Computed values

crystal	space group	method	result
Ti2SbN	P63/mmc	DFT-r2SCAN	plasma frequency 4.69 eV; root-mean-square Fermi velocity 5.20 ×10⁵ m/s; interconnect figure of merit ρλ 12.4 ×10⁻¹⁶ Ω m²; lowest Drude plasma frequency 4.61 eV; maximum plasma energy ħω_p 4.73 eV; resistivity × MFP along the best axis 11.9 ×10⁻¹⁶ Ω m²
hexagonal YAgIn	P-6m2, #187	DFT-r2SCAN	In 5p PDOS per atom integrated over occupied states 2.6; EF-referenced center of mass of the occupied In 5p partial DOS -2.20 eV
trigonal Pd2Zn	P-3m1, #164	DFT-r2SCAN	mean atomic volume 14 Å³/atom
Sc2PdGe2	C2/m	DFT-r2SCAN	mean Bader basin volume V_Bader of Sc 11.9 Å³; mean Bader basin volume V_Bader of Pd 21.0 Å³; mean Bader basin volume V_Bader of Ge 23.0 Å³